First-principles data

TaMo₈ (space group I4/mmm), +2.25% [001]/[100] shear strain | MACE-MPA-0 (machine-learned potential) (remark: without LO-TO splitting) | ω_max(Γ): 258 1/cm
VRh₂Cu (space group Ama2) | DFT-r2SCAN | ρ(300 K): 52.0 μΩ cm